NbS2Cl2 in C2/m, -2.4% uniaxial strain along [100], other dimensions held; r2SCAN+D3(BJ); average distance from each atom to its closest neighbor: 2.314 Å; shortest S–neighbor distance in the first coordination shell: 1.998 Å; largest S–ligand distance in the first coordination shell: 1.998 Å
Hf5Te4 in #87, lattice parameters set to Ti5Te4 values; r2SCAN; average distance from each atom to its closest neighbor: 2.837 Å; average distance from the Hf site to its first coordination shell: 2.929 Å
TiNb2TaC4 in #10, +2.4% (100) biaxial strain, out-of-plane dimension fixed; PBE; average distance from each atom to its closest neighbor: 2.251 Å; shortest Ti–neighbor distance in the first coordination shell: 2.242 Å; largest Ti–ligand distance in the first coordination shell: 2.245 Å
Sr2PbGeO6 in P4/mmm, on the lattice of Sr2PbSnO6; PBEsol; average distance from each atom to its closest neighbor: 2.143 Å; mean Ge-site bond distance (CN = 6): 1.997 Å